Computed values

Ti5ZnGa2 [I4/mmm], (100) surface, 4.0 Å film / hybrid DFT (HSE06) (remark: doubtful: it includes the strain energy of another functional's geometry) / surface energy 1.7 J/m²
TiTaW [P3m1], (11-20) slab, 6.8 Å thick / DFT (PBEsol) / surface energy 2.7 J/m²
AlNbC2 [R-3m], (10-10) surface, 9.0 Å film / HISS (remark: doubtful: it includes the strain energy of another functional's geometry) / surface energy 3.5 J/m²
Fe5AlSi4 [P4/mmm], (110) slab, 7.8 Å thick / MACE-MPA-0 (machine-learned potential) / surface energy 1.8 J/m²
KNa2CrO4 [I-42m], (100) slab, 14.4 Å thick / HISS (remark: doubtful: it includes the strain energy of another functional's geometry) / surface energy 0.5 J/m²
Zr2CoNiSb2 [I-42d], (110) surface, 8.5 Å film / DFT (PBEsol) / surface energy 1.5 J/m²
ZrAuIn [F-43m], (110) slab, 15.9 Å thick / r2SCAN+SOC (remark: doubtful: it includes the strain energy of another functional's geometry) / surface energy 1.8 J/m²
InAl2NP2 [Imm2], (100) slab, 7.5 Å thick / SevenNet-0 (machine-learned potential) / surface energy 0.7 J/m²
Ru3RhPt2 [P3m1], (11-20) surface, 6.8 Å film / DFT (PBEsol) / surface energy 3.1 J/m²
BeTl2GeTe4 [I-42m], (001) slab, 13.1 Å thick / hybrid DFT (HSE06) / surface energy 0.5 J/m²
Ta3Mo4 [R-3m], (0001) slab, 13.0 Å thick / r2SCAN+SOC (remark: doubtful: it includes the strain energy of another functional's geometry) / surface energy 3.7 J/m²
CoPtCu4 [P-3m1], (10-10) slab, 6.7 Å thick / DFT (PBEsol) / surface energy 2.0 J/m²
Y4Co4Ga [C2/m], (010) slab, 8.0 Å thick / hybrid DFT (HSE06) (remark: doubtful: it includes the strain energy of another functional's geometry) / surface energy 1.3 J/m²
RhCoCu2Al6 [P3m1], (11-20) slab, 8.1 Å thick / HSE03 (remark: doubtful: it includes the strain energy of another functional's geometry) / surface energy 1.6 J/m²
Ca2Rh2Sb [C2/c], (100) slab, 14.4 Å thick / DFT (r2SCAN) / surface energy 1.2 J/m²
Sc5Ga2N7 [C2/m], (100) slab, 9.8 Å thick / hybrid DFT (HSE06) (remark: doubtful: the cell, or its vacuum, may be too small for this result) / surface energy 1.6 J/m²
RuPt4Pd [P4/mmm], (110) surface, 5.8 Å film / PET-OMat-S (machine-learned potential) / surface energy 2.1 J/m²
Pb7S2Se2Te3 [P-1], (110) slab, 8.5 Å thick / HISS+SOC (remark: doubtful: it includes the strain energy of another functional's geometry) / surface energy 0.2 J/m²
RhCo4Ga5 [P4/mmm], (110) surface, 4.1 Å film / DFT (PBEsol) / surface energy 1.8 J/m²
TiPd2Au4 [C2/m], (100) slab, 13.5 Å thick / EAM (force field) / surface energy 1.3 J/m²
SrPtO3 [Cmcm], (110) slab, 9.2 Å thick / MACE-MPA-0 (machine-learned potential) / surface energy 1.2 J/m²
Ra2ZrO4 [I4/mmm], (001) surface, 13.8 Å film / r2SCAN+rVV10 / surface energy 0.6 J/m²
Ca3Ag2F8 [P2/m], (100) slab, 13.3 Å thick / DFT (r2SCAN) / surface energy 0.3 J/m²
ordered Hg0.6Zn0.4Te [Imm2], (010) slab, 11.2 Å thick / PET-OMat-S (machine-learned potential) / surface energy 0.1 J/m²
SrHOCl [P63mc], (11-20) surface, 4.1 Å film / SevenNet-0 (machine-learned potential) / surface energy 0.4 J/m²
PuOsB4 [Cmmm], (010) slab, 9.4 Å thick / CHGNet 0.3.0 (machine-learned potential) (remark: not the ground state) / surface energy 1.3 J/m²
BaPdInGa [R3m], (11-20) surface, 8.9 Å film / hybrid DFT (HSE06) (remark: doubtful: it includes the strain energy of another functional's geometry) / surface energy 0.6 J/m²
Pt2Cu [Pnma], (100) slab, 7.6 Å thick / r2SCAN+SOC (remark: doubtful: it includes the strain energy of another functional's geometry) / surface energy 2.1 J/m²
RhPdAs [P4/nmm], (100) slab, 9.6 Å thick / r2SCAN+D3(BJ)-ATM / surface energy 1.6 J/m²
Hf5C4N [I4/m], (100) slab, 10.9 Å thick / PET-OMat-S (machine-learned potential) / surface energy 2.2 J/m²
Cu2GeSeTe2 [Imm2], (100) surface, 8.5 Å film / DFT (PBEsol) / surface energy 0.4 J/m²
BeTlBr3 [C2/m], (001) slab, 10.8 Å thick / DFT-LDA (remark: doubtful: it includes the strain energy of another functional's geometry) / surface energy 0.1 J/m²